With hybrid DFT (HSE06), we obtain for the point defect P$_{\mathrm{Si}}$ in beta-silicon nitride (charge 0, spin 1/2, about C1 symmetry, nucleus: N with 1 P at 1.68 Å and 2 Si at 1.74 to 1.76 Å, 1.68 Å from the atom with the most spin) (remark: this charge is never the stable one) a principal ¹⁴N hyperfine value (smallest in size) of 50.0 MHz, a principal ¹⁴N hyperfine value (middle in size) of 50.4 MHz, a principal ¹⁴N hyperfine value (largest in size) of 56.9 MHz and a core-polarization part of the isotropic ¹⁴N hyperfine coupling of -0.94 MHz.
With hybrid DFT (HSE06), we obtain for Ge on N's site in wurtzite GaN [P63mc] (charge +2, spin 3/2, about C3v symmetry, nucleus: N with 4 Ga at 1.90 to 1.97 Å, 3.25 Å from the atom with the most spin, mean of 6 alike) a principal ¹⁴N hyperfine value (smallest in size) of 1.84 MHz, a principal ¹⁴N hyperfine value (middle in size) of 1.86 MHz, a principal ¹⁴N hyperfine value (largest in size) of 6.41 MHz and a core-polarization part of the isotropic ¹⁴N hyperfine coupling of -1.42 MHz.
Calculations on the point defect N$_{\mathrm{i}}$ in wurtzite aluminum nitride [P6$_3$mc] (charge 0, spin 1/2, about Cs symmetry, nucleus: N with 1 N at 1.36 Å and 3 Al at 1.84 to 2.23 Å, part of the defect, 1.36 Å from the atom with the most spin) with hybrid DFT (HSE06) yield a principal ¹⁴N hyperfine value (smallest in size) of -8.82 MHz, a principal ¹⁴N hyperfine value (middle in size) of -9.22 MHz, a principal ¹⁴N hyperfine value (largest in size) of 31.4 MHz and a core-polarization part of the isotropic ¹⁴N hyperfine coupling of -12.6 MHz.
With hybrid DFT (HSE06), we obtain for Cu on Si's site in Si2N2O [Cmc21] (charge -2, spin 1/2, about C1 symmetry, nucleus: N with 2 Si at 1.64 Å and 1 Cu at 2.02 Å, 2.02 Å from the atom with the most spin) a principal ¹⁴N hyperfine value (smallest in size) of 4.22 MHz, a principal ¹⁴N hyperfine value (middle in size) of 4.42 MHz, a principal ¹⁴N hyperfine value (largest in size) of 8.95 MHz and a core-polarization part of the isotropic ¹⁴N hyperfine coupling of -1.04 MHz.